crystal & case & functional & highest occupied level of the slab (before the step, relative to vacuum) [eV] & lowest unoccupied level of the slab (before the step, relative to vacuum) [eV] & change in the cell's outward dipole (at the transition state, from the surface before the step) [e Å] \\
\hline
α-cristobalite SiO$_{2}$(101) surface with 4.9 single silanol groups/nm² & reaction O-H* + BMe3 → O-BMe2* + CH4 (first ligand exchange), cell area 1.63 nm² & r2SCAN+rVV10 & -8.31 & -1.59 & 0.14 \\